{"formula": "Ga₂MgMnO₆", "sg": "R3, No. 146", "xc": "r2SCAN+U and HSE06", "highest electromechanical coupling k² in the thickness-shear mode [%]": 2.2, "maximum e31,f [C m⁻²]": 0.70, "energy-harvesting figure of merit FOM_max [GPa]": 4.7}
{"formula": "NH₄NaPO₃F·H₂O", "sg": "Pc, No. 7", "xc": "r2SCAN+rVV10 and r2SCAN", "highest electromechanical coupling k² in the thickness-shear mode [%]": 3.3, "maximum e31,f [C m⁻²]": 0.24, "energy-harvesting figure of merit FOM_max [GPa]": 1.2}
{"formula": "Ge₇SnTe₈", "sg": "R3m, No. 160", "xc": "r2SCAN+rVV10 and r2SCAN", "highest electromechanical coupling k² in the thickness-shear mode [%]": 25.6, "maximum e31,f [C m⁻²]": 3.07, "energy-harvesting figure of merit FOM_max [GPa]": 8.5}
{"formula": "La3Ga5HfO14", "sg": "P321", "xc": "r2SCAN", "highest electromechanical coupling k² in the thickness-shear mode [%]": 0.9, "maximum e31,f [C m⁻²]": 0.50, "energy-harvesting figure of merit FOM_max [GPa]": 1.5}
{"formula": "Ga₂Te₃", "sg": "Imm2, No. 44", "xc": "r2SCAN+rVV10 and r2SCAN", "highest electromechanical coupling k² in the thickness-shear mode [%]": 1.2, "maximum e31,f [C m⁻²]": 0.10, "energy-harvesting figure of merit FOM_max [GPa]": 0.09}
{"formula": "BiMg2FeO6", "sg": "R3", "xc": "r2SCAN+U and HSE06", "highest electromechanical coupling k² in the thickness-shear mode [%]": 2.1, "maximum e31,f [C m⁻²]": 0.53, "energy-harvesting figure of merit FOM_max [GPa]": 2.1}
{"formula": "AlF₆InMg", "sg": "P312, No. 149", "xc": "r2SCAN", "highest electromechanical coupling k² in the thickness-shear mode [%]": 3.1, "maximum e31,f [C m⁻²]": 0.35, "energy-harvesting figure of merit FOM_max [GPa]": 1.6}
{"formula": "hexagonal GdInO₃", "xc": "PBEsol", "highest electromechanical coupling k² in the thickness-shear mode [%]": 0.0, "maximum e31,f [C m⁻²]": 0.08, "energy-harvesting figure of merit FOM_max [GPa]": 0.1}